Calculated properties

Calculations on an O atom (bonded to 1 In, 1 Ga and 2 Zn; 3.35 Å from the defect) at an O vacancy (charge +2; the missing O was bonded to 1 Ga and 2 Zn; nearest metals Zn at 2.2 Å, Ga at 2.5 Å, Zn at 2.8 Å, Ga at 3.1 Å and Ga at 3.5 Å) in InGaZnO4 in the amorphous state with DFT-r2SCAN (remark: not checked against measurements; a learned potential made the glass; without the cell's charged background, about 0.2 eV higher per unit of positive charge; with the core hole its sign may differ) yield an O 1s binding energy shift without final-state effects, relative to the O average in the defect-free film of -0.14 eV and a change in the atom's initial-state O 1s binding energy on introducing the defect of 0.08 eV.